[HSE06] CsCePo₂ [R3̄m]: calculated minimum vertical gap between the valence and conduction bands = 2.07 eV
[HSE06] Ca(HF₂)₂ [Fddd]: calculated minimum vertical gap between the valence and conduction bands = 10.15 eV, calculated SOC-corrected band gap = 10.15 eV
[HSE06] Ce₂(C₃H₂O₆)₃·6H₂O [R32]: calculated minimum vertical gap between the valence and conduction bands = 4.00 eV
[r2SCAN+rVV10] K₃AuH₂ [P2₁/m]: calculated minimum vertical gap between the valence and conduction bands = 2.81 eV, calculated SOC-corrected band gap = 2.61 eV